Computed values

formula	symmetry	method	result
TlTeI3	P1, no. 1	r2SCAN+rVV10	mass per unit volume 5.73 g/cm^3; energy above the convex hull of competing phases 59 meV/atom; atomization energy per atom 2.17 eV atom⁻¹
LaRhCd3	Pnma, no. 62	DFT (r2SCAN)	mass per unit volume 8.24 g/cm^3; energy above the convex hull of competing phases 69 meV/atom; atomization energy per atom 2.92 eV atom⁻¹; total DOS at the Fermi energy 0.53 per eV per atom
BaMo2O4(PO4)2	P2_1/c, no. 14	DFT (r2SCAN)	mass per unit volume 4.22 g/cm^3; energy above the convex hull of competing phases -32 meV/atom; atomization energy per atom 5.64 eV atom⁻¹
Lu3Ga5O12	Ia-3d	DFT (r2SCAN)	mass per unit volume 7.85 g/cm^3; energy above the convex hull of competing phases -24 meV/atom; atomization energy per atom 5.85 eV atom⁻¹
NbMn2Ni9	P4/mmm, no. 123	DFT (r2SCAN)	mass per unit volume 8.79 g/cm^3; energy above the convex hull of competing phases 36 meV/atom; atomization energy per atom 4.76 eV atom⁻¹; total DOS at the Fermi energy 0.60 per eV per atom
Cu2CdSnTeSe3	Cm, no. 8	r2SCAN+rVV10	mass per unit volume 5.87 g/cm^3; energy above the convex hull of competing phases 21 meV/atom; atomization energy per atom 3.32 eV atom⁻¹
Sm2MgGe2	P4/mbm, no. 127	DFT (r2SCAN)	mass per unit volume 6.63 g/cm^3; energy above the convex hull of competing phases -56 meV/atom; total DOS at the Fermi energy 0.30 per eV per atom
Li2SrAl2Sn2	R-3m, no. 166	DFT (r2SCAN)	mass per unit volume 4.04 g/cm^3; energy above the convex hull of competing phases -19 meV/atom; atomization energy per atom 3.10 eV atom⁻¹; total DOS at the Fermi energy 0.10 per eV per atom